Simulation summary

CaSrNBr (space group P3̄m1) / DFT (PBEsol) (remark: without LO-TO splitting) / top zone-centre optical mode 464 1/cm
SnGa₂Te₄ (space group C2/m) / DFT (PBEsol) (remark: without LO-TO splitting) / top zone-centre optical mode 187 1/cm
AuPS2 (space group Cm), +2.4% uniaxial strain along [001], other dimensions held / PET-OMAD-S+D3(BJ) (machine-learned potential) (remark: without LO-TO splitting) / top zone-centre optical mode 621 1/cm
Cu₂BaAs₂ (space group P4/nmm), under +3.6% shear between [001] and [100] / PET-OMAD-S (machine-learned potential) (remark: without LO-TO splitting) / top zone-centre optical mode 193 1/cm